compound & symmetry & case & theory & remark & work function φ [eV] & experiment \\
\hline
(10$\bar{1}$0) hexagonal dihafnium sulfide surface & #194 & 5.8 Å thick layer & PBEsol & - & 4.02 & - \\
(010) orthorhombic W$_{3}$MoSi$_{8}$ surface & #71 & 11.7 Å thick layer & PBEsol & - & 4.52 & - \\
(10$\bar{1}$0) hexagonal WAl$_{5}$ surface & #182 & 12.8 Å thick layer & r2SCAN & - & 4.15 & - \\
(11$\bar{2}$0) rhombohedral IrNi$_{3}$ surface & #166 & 5.2 Å thick layer & optB88-vdW & - & 4.73 & - \\
(11$\bar{2}$0) rhombohedral B$_{2}$NP surface & #160 & 4.4 Å thick layer & PBEsol & - & 5.49 & - \\
Mg$_{3}$Cd & - & (0001)-oriented slab, approximately 10 Å thick, with Pd on the outermost Cd sites & optB86b-vdW & - & 4.01 & - \\
InSb & Pmmn & (010) surface, 6.1 Å film & PBE & - & 4.85 & InSb (zinc blende, F-43m): work function = 4.77 eV \\
silver & - & (111)-oriented slab, approximately 12 Å thick, with Cu on the outermost Ag sites & PW91 & doubtful & 4.33 & - \\
(100) tetragonal YFe$_{2}$Si$_{2}$ surface & #139 & 7.8 Å thick layer & PBEsol & doubtful & 4.45 & - \\
(100) monoclinic ZrTa$_{2}$Ga$_{9}$ surface & #12 & 20.7 Å thick layer & LDA & - & 4.32 & - \\
WGeSi & Cmcm & (001) surface, 7.0 Å film & PBE & - & 4.34 & - \\
(001) B20 rhodium germanide surface & - & 7.3 Å thick layer & r2SCAN & - & 4.57 & - \\